Simulation summary

[HSE06 ΔSCF on r²SCAN geometries] 2H-tungsten diselenide [P6_3/mmc], complex of a Se vacancy and a P-on-Se substitution, 2H polytype, at the measured lattice, charge -1, atom: Se with 3 W at 2.49 to 2.51 Å, 3.5 Å from the defect (remark: such values missed their lab check, which had only other elements): Se 3d core-level shift (CLS) referenced to the ideal bulk crystal = -0.50 eV